Computed values

Q: What does r2SCAN+SOC give for Sn_Bi in BiInPt5 (P4/mmm, #123) (on 1 of 4 sublattice sites)?
A: The density of states within about 0.4 eV of the Fermi energy is 0.383 states/eV per atom.

Q: What does MS0 give for a (101)-oriented Cu3Ag2 surface (I4/mmm, #139) (film 8.2 angstroms in thickness) (remark: doubtful: it includes the strain energy of another functional's geometry)?
A: The specific surface energy is 1.4 J m⁻².

Task: estimate the PET-OMat-S (machine-learned potential) result for a (001)-oriented HoNa3Cl6 surface (P21/c, #14) (film 10.1 angstroms in thickness).
Answer: specific surface energy 0.1 J m⁻²

Task: estimate the r2SCAN result for C_i^0 in Ni4Ru (I4/m, #87) (30 atoms/cell).
Answer: maximum atomic displacement in the host lattice 0.171 angstrom

Q: What does PBEsol give for Zn substituting for Al (next to 2 Al and 10 Ni) in Ni13Al3 (Amm2) (1 in 6)?
A: The lattice constant a is 5.055 angstrom, the b-axis lattice constant is 8.025 angstrom, the unit-cell parameter c is 8.540 angstrom, the average of the 12 shortest interatomic distances from the doping site is 2.506 angstrom and the per-atom volume change ΔV/V_0 is -0.097 %.

Task: estimate the PBEsol result for the (10-11) surface of hexagonal diamond Si (P63/mmc) (13.2 Å film, hydrogen-capped).
Answer: ionization potential (IP) 4.5 eV

Q: What does PBEsol give for a (001)-oriented IrZr2P surface (P21/m, #11) (film 21.2 angstroms in thickness)?
A: The specific surface energy is 2.0 J m⁻².

Task: estimate the HSE12s result for Si_C (site 1 of 2) in Ti2CN (P-1, #2) (on 1 of 6 sublattice sites).
Answer: density of states within about 0.4 eV of the Fermi energy 0.258 states/eV per atom

Q: What does HSE06 give for V_Si^0 (site 6 of 6) in Ge5Si9C2 (Pmm2, #25) (32-atom simulation cell, with respect to the elemental phases) (remark: doubtful: it includes the strain energy of another functional's geometry)?
A: The energy of formation is 3.4 eV.

Q: What does LDA give for a (001)-oriented YGe surface (I41/amd, #141) (film 5.3 angstroms in thickness) (remark: doubtful: it includes the strain energy of another functional's geometry)?
A: The specific surface energy is 1.1 J m⁻².

Q: What does PBEsol give for Sn_Ga (site 1 of 6) in Ga6InP3As4 (Cm, #8) (on 1 of 18 sublattice sites)?
A: The theoretical E_gap (HOMO-LUMO) is 0.000 eV.

Q: What does HSE06 give for Cl_S (next to 2 Cu) in Bi2CuCsS4 (Cmcm, #63) (12.5% Cl doping)?
A: The theoretical max. energy gap near E_F is 1.083 eV, the theoretical E_gap (HOMO-LUMO) is 0.000 eV, the total spin moment per cell is 1 Bohr magnetons and the maximum site-projected spin moment is 0.217 Bohr magnetons.

Q: What does LDA give for TaNbAgF12 (P1)?
A: The density of states within about 0.4 eV of the Fermi energy is 0.224 states/eV per atom.

Task: estimate the r2SCAN+rVV10 result for O_i^0 in PbC4O4 (I41/amd, #141) (36 atoms/cell) (remark: doubtful).
Answer: theoretical max. energy gap near E_F 2.165 eV

Q: What does PBEsol give for Cd_Mg in In2Mg (I4/mmm, #139) (on 1 of 9 sublattice sites)?
A: The substitutional energy is 0.2 eV.

Q: What does r2SCAN give for V_Zr^0 in Nb2ZrC3 (Immm, #71) (30 atoms/cell)?
A: The density of states within about 0.4 eV of the Fermi energy is 0.266 states/eV per atom.